We ran transition-state theory on optB88-vdW//r2SCAN+rVV10 on the reaction Ru(dmpd)2 → C14H21Ru* + H* (by C-H scission; Ru(dmpd)2 = bis(2,4-dimethylpentadienyl)ruthenium) at a full inhibitor layer of butanethiol (bound by BuSH → C4H9S* + ½ H2; 5.7 per nm²), less one molecule per cell, on Ru(0001) (clean surface) (1.57 nm² cell, gas at 10 Pa) (remark: not checked against measurements; a product has no bond to the surface, and might desorb; an unconfirmed saddle; with estimated vibrations) and found that its log10 of the net turnover frequency in s⁻¹ at 150 °C, neglecting competing reactions is -25.5, its log10 of the net turnover frequency in s⁻¹ at 250 °C, neglecting competing reactions is -21.2 and its log10 of the net turnover frequency in s⁻¹ at 350 °C, neglecting competing reactions is -18.2.
We ran transition-state theory on r2SCAN+rVV10 on the reaction [C4H10O3Si]H* + Ru(EtCp)2 → [C4H10O3Si]Ru(EtCp)* + EtCpH (Ru(EtCp)2 = bis(ethylcyclopentadienyl)ruthenium) at a full inhibitor layer of butyltrihydroxysilane (bound by Si(nBu)(OH)3 + NH2* → SiC4H11O3* + NH3; 3.4 per nm²), less one molecule per cell, on a-Si3N4 with 4.3 NH2/nm² and 4.3 NH/nm² (1.16 nm² cell, gas at 10 Pa) (remark: not checked against measurements; its edge-sharing tetrahedra may be unusually reactive; one patch of a glass that a learned potential made; the product can fall back, so it assumes a further step that takes 1 s; the reference layer relaxed to a lower form; the slab has a lower form; with estimated vibrations) and found that its log10 of the net turnover frequency in s⁻¹ at 150 °C, neglecting competing reactions is -15.8, its log10 of the net turnover frequency in s⁻¹ at 250 °C, neglecting competing reactions is -14.3 and its log10 of the net turnover frequency in s⁻¹ at 350 °C, neglecting competing reactions is -11.4.
When the reaction O-[C5H15N2Si]* + Hf(NMe2)4 → O-Hf(NMe2)3* + [C5H15N2Si]NMe2 (Hf(NMe2)4 = tetrakis(dimethylamido)hafnium) at a full inhibitor layer of tris(dimethylamino)(methyl)silane (bound by SiMe(NMe2)3 + H* → SiC5H15N2* + C2H7N; 1.4 per nm²) on amorphous SiO2 with 4.1 OH per nm² (1.45 nm² cell, gas at 10 Pa) is calculated with transition-state theory on rev-vdW-DF2//r2SCAN+rVV10 (remark: not checked against measurements; from a constrained structure, not a true saddle; one patch of a glass that a learned potential made; the separated products may be too high; the slab has a lower form; the true top may be higher; with estimated vibrations), the log10 of the net turnover frequency in s⁻¹ at 150 °C, neglecting competing reactions is -17.4, the log10 of the net turnover frequency in s⁻¹ at 250 °C, neglecting competing reactions is -15.2 and the log10 of the net turnover frequency in s⁻¹ at 350 °C, neglecting competing reactions is -13.7.
When the reaction RuO4 → RuO3* + O* at a full inhibitor layer of butylamine (bound by BuNH2 → C4H10N* + ½ H2; 6.1 per nm²), less one molecule per cell, on Cu(111) (clean surface) (1.48 nm² cell, gas at 10 Pa) is calculated with transition-state theory on optB88-vdW//r2SCAN+rVV10 (remark: not checked against measurements; from a constrained structure, not a true saddle; the product can fall back, so it assumes a further step that takes 1 s; with estimated vibrations), the log10 of the net turnover frequency in s⁻¹ at 150 °C, neglecting competing reactions is -8.9, the log10 of the net turnover frequency in s⁻¹ at 250 °C, neglecting competing reactions is -7.0 and the log10 of the net turnover frequency in s⁻¹ at 350 °C, neglecting competing reactions is -5.8.
When the reaction Mo(cht)(CO)3 → Mo(cht)(CO)2* + CO (Mo(cht)(CO)3 = tricarbonyl(cycloheptatriene)molybdenum) at a full inhibitor layer of (dimethylamino)trimethylsilane (bound by SiMe3(NMe2) + H* → SiC3H9* + C2H7N; 2.7 per nm²) on a-Al2O3 (7.2 OH/nm²) (1.11 nm² cell, gas at 10 Pa) is calculated with transition-state theory on r2SCAN+rVV10 (remark: not checked against measurements; a spectator ligand has slipped on or left its metal; one patch of a glass that a learned potential made; the slab has a lower form; with estimated vibrations), the log10 of the net turnover frequency in s⁻¹ at 150 °C, neglecting competing reactions is -21.4, the log10 of the net turnover frequency in s⁻¹ at 250 °C, neglecting competing reactions is -17.7 and the log10 of the net turnover frequency in s⁻¹ at 350 °C, neglecting competing reactions is -15.2.
When the reaction FC6H4NH2 → C6H5FN* + H* (by N-H scission) on W(110) (clean surface) (1.13 nm² cell, gas at 10 Pa) is calculated with transition-state theory on r2SCAN+rVV10 (remark: this method missed its lab check on sticking probabilities; assumes that the H is carried off), the log10 of the net turnover frequency in s⁻¹ at 150 °C, neglecting competing reactions is 4.2, the log10 of the net turnover frequency in s⁻¹ at 250 °C, neglecting competing reactions is 4.3, the log10 of the net turnover frequency in s⁻¹ at 350 °C, neglecting competing reactions is 4.3 and the log10 of the net turnover frequency in s⁻¹ at 450 °C, neglecting competing reactions is 4.3.
We ran transition-state theory on ωB97M-V//r2SCAN+rVV10 on the reaction [C5H7O2]* + HfCl4 → Cl* + [C5H7O2]HfCl3* at a full inhibitor layer of acetylacetone (enol) (bound by Hacac + OH* → C5H7O2* + H2O; 3.3 per nm²) on a-HfO2 (6.7 OH/nm²) (1.19 nm² cell, gas at 10 Pa) (remark: not checked against measurements; from a constrained structure, not a true saddle; in the adsorbed product the ligand only bridges to the surface; one patch of a glass that a learned potential made; the product can fall back, so it assumes a further step that takes 1 s; the top may be a constrained point on the way into the layer; with estimated vibrations) and found that its log10 of the net turnover frequency in s⁻¹ at 150 °C, neglecting competing reactions is 4.1, its log10 of the net turnover frequency in s⁻¹ at 250 °C, neglecting competing reactions is 3.4 and its log10 of the net turnover frequency in s⁻¹ at 350 °C, neglecting competing reactions is 0.7.